Calculated properties

rev-vdW-DF2//r²SCAN+rVV10 run on clean Si(001)-2×1 at an in-plane strain of +3.0%, reaction SiH3CH3(g) → SiH2CH3* + H* (dissociative adsorption) at the two atoms of one dimer (bare Si and bare Si), periodic surface cell, 2.51 nm² (remark: not checked against measurements) finished: adsorption energy before reaction (negative if bound) = -0.57 eV, reaction energy (from the separated reactants to the product) = -2.17 eV